Computed values

Hf6O (C2/m, monoclinic)
functional: DFT-r2SCAN
lattice constant a: 5.554 Å
lattice constant b: 9.617 Å
lattice constant c: 5.100 Å

Ni2Co (I4/mmm, tetragonal)
functional: DFT-PBEsol
lattice constant a: 2.439 Å
lattice constant c: 10.45 Å

1T-titanium diselenide, O_Se center, 1 in 18
functional: r²SCAN+D3(BJ)
lattice constant a: 3.504 Å
lattice constant c: 6.077 Å
mean distance from the doped site to its 3 nearest neighbours: 1.974 Å
change in volume per atom: -1.365 %

CaMg8 (I4/mmm)
functional: DFT-r2SCAN
lattice constant a: 9.695 Å
lattice constant c: 4.677 Å

InGa3Te2Se2 (R3m)
functional: r²SCAN+D3(BJ)
lattice constant a: 3.975 Å
lattice constant c: 50.07 Å

Al2Pd2Ce (Cmme, orthorhombic)
functional: DFT-PBEsol
lattice constant a: 5.994 Å
lattice constant b: 6.013 Å
lattice constant c: 10.30 Å

Sn6Au3Ni2Co (C2/m, monoclinic), Pd_Ni center, 16.7% Pd
functional: DFT-r2SCAN
lattice constant a: 12.80 Å
lattice constant b: 4.134 Å
lattice constant c: 8.925 Å
mean distance from the doped site to its 8 nearest neighbours: 2.716 Å
change in volume per atom: 1.110 %

CoAuNa2O4 (Amm2, orthorhombic), Cl_O center (5-fold site), 1 in 16
functional: DFT-HSE06
remark: not the ground state
lattice constant a: 5.711 Å
lattice constant b: 3.859 Å
lattice constant c: 11.13 Å
mean distance from the doped site to its 2 nearest neighbours: 2.439 Å
change in volume per atom: 5.765 %